First-principles data

With r2SCAN+rVV10 on rev-vdW-DF2 geometries, we obtain for an ordered monolayer of the sulfonic acid C6H6O3S (R-SO3H → RSO3* + ½ H2, R = phenyl) on bare (110) surface of NiAl (areal density 4.33 nm⁻², 2-molecule supercell) (remark: not checked against measurements) a grafting energy per molecule from the vapour onto the ungrafted surface (favourable when negative) of -1.89 eV and a Φ_bare of 4.86 eV.
Calculations on an ordered monolayer of the phosphonic acid C10H6F17O3P (R-PO(OH)2 → RPO3* + H2, R = 1H,1H,2H,2H-perfluorodecyl) on Pt(111) (clean surface) (areal density 2.5 nm⁻², 1-molecule supercell) with optB88-vdW on rev-vdW-DF2 geometries (remark: not checked against measurements) yield a grafting energy per molecule from the vapour onto the ungrafted surface (favourable when negative) of -0.87 eV.
Calculations on an ordered monolayer of the carboxylic acid C7H6O2 (R-COOH → RCOO* + ½ H2, R = phenyl) on bare WC(0001), ending in W (areal density 3.42 nm⁻², 1-molecule supercell) with r2SCAN+rVV10 on rev-vdW-DF2 geometries (remark: not checked against measurements) yield a grafting energy per molecule from the vapour onto the ungrafted surface (favourable when negative) of -2.10 eV and a Φ_bare of 5.14 eV.
Calculations on an ordered monolayer of the amine C10H6F17N (R-NH2 → RNH2*, R = 1H,1H,2H,2H-perfluorodecyl) on bare (10-10) surface of GaN (areal density 2.43 nm⁻², 2-molecule supercell) with BEEF-vdW on rev-vdW-DF2 geometries (remark: not checked against measurements; protons moved, so the layer isn't quite the equation's product) yield a grafting energy per molecule from the vapour onto the ungrafted surface (favourable when negative) of -2.69 eV.